DFT results

[r2SCAN+rVV10] 3R-molybdenum diselenide (space group R3m, No. 160), free-standing 2D crystal, 4L (remark: doubtful): electron affinity = 4.0 eV
[r2SCAN+D3(BJ)-ATM] 6H-zinc(II) sulfide, (10-10) face, 7.8 Å thick: electron affinity = 4.0 eV [experimental value: ZnS (phase not stated): electron affinity = 3.9 eV (300 K)]
[revPBE] monoclinic KHS (potassium bisulfide) (space group P21/m, No. 11), (010) face, 12.2 Å thick: electron affinity = 1.5 eV
[HSE06] zinc-blende InSb (space group F-43m), (110) surface, 11.5 Å film: electron affinity = 3.7 eV [experimental value: electron affinity = 4.59 eV (single crystal, (110) face, photoelectric threshold minus gap)]
[PBE0@PBE] Ge2SSe (space group P21/m), sheet, 2 layers: electron affinity = 3.1 eV
[PBE+D3(BJ)] hexagonal Ga2SeS (space group P63mc, No. 186), free-standing 2D crystal, 4L (remark: doubtful): electron affinity = 4.8 eV
[PBEsol] wurtzite magnesium telluride, (11-20) face, 20.5 Å thick: electron affinity = 3.4 eV
[r2SCAN+D3(BJ)] monoclinic In2SeS (space group Pm, No. 6), free-standing 2D crystal, 1-layer-thick film: electron affinity = 4.2 eV
[HSE06@PBE] Li2TaNbO6 (space group R-3), (11-20) surface, 5.2 Å film (remark: doubtful: the cells may differ in a second way, such as a distortion that only some of them made, so their differences needn't come from the stated change): electron affinity = 2.3 eV
[PBE+D3(BJ)] monoclinic BiSb3Te6 (space group Cm, No. 8), free-standing 2D crystal, 1-layer-thick film: electron affinity = 4.2 eV
[PBE] orthorhombic In3PAsSb (space group Imm2, No. 44), (010) face, 10.9 Å thick: electron affinity = 4.1 eV
[HSE06@PBE] K4NaCl5 (space group Immm), (010) surface, 9.2 Å film: electron affinity = 1.1 eV
[r2SCAN] hexagonal cadmium(II) sulfide, (11-20) face, 8.3 Å thick: electron affinity = 4.0 eV [experimental value: CdS (P63mc): electron affinity = 4.5 eV (approximate value)]
[HSE06@PBE] BiSbSe2Te (space group R3m), sheet, 2 layers: electron affinity = 4.6 eV
[HSE06] MoTe2 (molybdenum ditelluride), As atom occupying a Te lattice site (AsTe) in a sheet, dopant: As, 12.5% (remark: doubtful): electron affinity = 5.0 eV
[PBEsol] Li3YBi2 (space group P-3m1), (10-10) surface, 8.1 Å film: electron affinity = 3.4 eV
[HSE06@PBE] orthorhombic Na3Ag2F5 (space group Immm, No. 71), (010) face, 7.3 Å thick: electron affinity = 3.2 eV
[PBE] orthorhombic Ta2AsP (space group Imm2, No. 44), (010) face, 3.4 Å thick: electron affinity = 4.7 eV
[HSE06@PBE] InGaAlAs3, film with its surfaces parallel to the (11-20) planes, ≈8-Å-thick layer with the outermost As substituted by N, indices in the ordered crystal's lattice basis: electron affinity = 3.9 eV
[PBEsol+D3] monoclinic In2GaSe2S (space group Cm, No. 8), free-standing 2D crystal, 1-layer-thick film (remark: doubtful): electron affinity = 4.2 eV
[PBE+D3] alpha-cristobalite silicon dioxide, (100) face, 7.6 Å thick: electron affinity = 2.6 eV [experimental value: SiO2 (amorphous): electron affinity = 0.9 eV (298 K)]
[PBEsol] t-tellurium, (0001) face, 5.9 Å thick: electron affinity = 5.2 eV [experimental value: Te (P3121): electron affinity = 4.6 eV]
[PBE] Na2Te (sodium telluride), film with its surfaces parallel to the (110) planes, t ≈ 8 Å, outermost Na atoms replaced with K: electron affinity = 1.8 eV
[r2SCAN+D4] Sb2Te3 (space group Pnma), sheet, 1 layer: electron affinity = 4.0 eV